Simulation summary

Within PBEsol+DMFT, nickel disulfide [Pa-3] (fixed AgS2 cell) is found to have a largest lasting moment of a d shell in the paramagnet of 0.800 μB, a largest instantaneous moment of a d shell of 1.222 μB and a mass enhancement of the quasiparticles of 2.630. Within r²SCAN, SrMn2NAs [Cmcm] is found to have a magnetic moment of 0.00 μB per atom.